First-principles data

Formula & Space group & Method & Remark & Enthalpy of formation [eV atom⁻¹] & experiment \\
\hline
LaPt2Ga & P63/mmc & HSE06 & doubtful: it includes the strain energy of another functional's geometry & -1.1 & - \\
chromium copper nitride (Cr$_{2}$CuN) & Pmmn, No. 59 & PET-OMat-S (machine-learned potential) & - & -0.1 & - \\
nickel zinc carbide (Ni$_{6}$Zn$_{2}$C) & Fm$\bar{3}$m, No. 225 & r2SCAN & - & -0.2 & - \\
yttrium monoaluminate (YAlO$_{3}$) & Imma, No. 74 & MACE-MPA-0 (machine-learned potential) & - & -3.4 & YAlO3 (perovskite, Pnma): formation enthalpy -1813.4 kJ/mol (298 K) \\
calcium ruthenium trioxide (CaRuO$_{3}$) & R$\bar{3}$c, No. 167 & r2SCAN & doubtful & -2.0 & - \\
Y-Ru-Au compound Y$_{3}$Ru$_{2}$Au & P4/mmm, No. 123 & SevenNet-l3i5 (machine-learned potential) & - & -0.5 & - \\
cadmium tin telluride (CdSn$_{3}$Te$_{4}$) & Pm$\bar{3}$m, No. 221 & r2SCAN & - & -0.3 & - \\
Hf2Zr3Rh3 & Immm & HSE06 & doubtful: it includes the strain energy of another functional's geometry & -0.7 & - \\
CoPtSe4 & C2/m & rev-vdW-DF2 & - & -0.4 & - \\
Co-Pd-Ni compound Co$_{2}$PdNi & I$\bar{4}$m2, No. 119 & r2SCAN & - & 0.0 & - \\
VMoNi12Ga2 & I4/mmm & PET-OMat-S (machine-learned potential) & - & -0.2 & - \\
yttrium scandium aluminum oxide (Y$_{16}$Sc$_{3}$Al$_{5}$O$_{36}$) & P1, No. 1 & LDA & - & -3.8 & - \\
Mg-Ti-Zn compound MgTiZn$_{2}$ & Fm$\bar{3}$m, No. 225 & LDA & doubtful: it includes the strain energy of another functional's geometry & -0.1 & - \\
CuAg3Sb4 & Cm & HSE06 & doubtful: it includes the strain energy of another functional's geometry & 0.1 & - \\
Pd8AuSn2 & C2/m & r2SCAN & - & -0.4 & - \\
magnesium cadmium zinc telluride (MgCdZn$_{2}$Te$_{4}$) & Pm, No. 6 & r2SCAN & - & -0.7 & - \\